Computed values

| formula | symmetry | system | functional | remark | result |
|---|---|---|---|---|---|
| indium gallium nitride InGaN2 | R-3m, rhombohedral | (010) surface, 9.5 Å film | r²SCAN | - | surface energy σ 1.58 J m⁻² |
| Pd-Cu compound Pd3Cu | I4/mmm, tetragonal | (100) surface, 7.6 Å film | DFT-LDA | - | WF 5.39 eV |
| scandium indium nitride Sc3In2N5 | R-3m, rhombohedral | neutral N vacancy (V(N)) (site 3 of 3), 30-atom cell, from the pure elements | PET-OMat-S (machine-learned potential) | - | formation enthalpy 3.95 eV |
| cobalt diiodide (CoI2) | P-3m1, trigonal | - | DFT-LDA | - | N(E) within ~0.2 eV of EF 1.341 states/eV per atom; average electron speed at the Fermi level 1.698 10⁵ m/s; electron spin polarization in an energy window around EF 41.68 %; largest local magnetic moment (spin contribution) 1.059 μB |
| titanium monosilicide (TiSi) | Cmmm, orthorhombic | (010) surface, 12.6 Å film | GGA-PBE | - | average nearest-neighbor distance ⟨dNN⟩ 2.643 Å; film thickness t from the outermost nuclear positions 10.64 Å; shortest interatomic distance d_min 2.642 Å |
| sodium metaaluminate (NaAlO2) | Pna21, orthorhombic | (010) surface, 3.5 Å film | GGA-PBEsol | - | conduction band minimum below the vacuum level 2.78 eV |
| barium strontium zirconium oxide BaSrZr2O6 | Amm2, orthorhombic | - | MACE-MPA-0 (machine-learned potential) | - | arithmetic mean of the Voigt and Reuss shear moduli 76.37 GPa; VRH-averaged elastic modulus E 193.0 GPa; Γ-point frequency of the computational cell's topmost phonon branch 726.5 cm⁻¹; Poisson's ratio νH in the Hill approximation 0.263; polycrystalline longitudinal elastic wave velocity vl 6.538 km s⁻¹; transverse acoustic velocity vT in polycrystalline form 3.705 km s⁻¹ |
| TiSiN2O | Cm, monoclinic | - | HSE | - | theoretical energy band gap 3.44 eV |
| Cd2SSe | P-4m2, tetragonal | Cl at the Se position (Cl(Se)), 1 in 8 | GGA-PBE | - | lattice parameter along the a axis 4.290 Å; cell parameter along the c axis 6.094 Å; avg. dopant–NN distance (4 neighbors) 2.847 Å; ΔV_atom/V_atom 1.371 % |
| TaNbPt2SSe7 | Pm | - | MACE-MPA-0 (machine-learned potential) | doubtful: it includes the strain energy of another functional's geometry | mixing energy relative to Ta2Pt2SSe7 and Nb2Pt2SSe7 in the Pm structure 0.298 meV atom⁻¹ |
| Sb2Se2Te | R3m, rhombohedral | atomically thin sheet, 2 layers | PBE0@PBE | doubtful | ionization energy 5.84 eV |
| antifluorite magnesium germanide | - | (111) surface, 3.7 Å film | GGA-PBEsol | - | surface energy σ 0.69 J m⁻² |